First-principles data

At the TASK level, missing O atom near the interface of amorphous ZrO2 with amorphous Al2O3 (5.2 Å into the amorphous Al2O3 from interface 2, at a site bonded to 3 Al) (remark: one site in one model; a metastable level in HSE06; a lower structure may be missing; the same calculation in HSE06 missed its lab check) shows a defect level (+2/+1) above E_V of a-ZrO2 of 4.12 eV.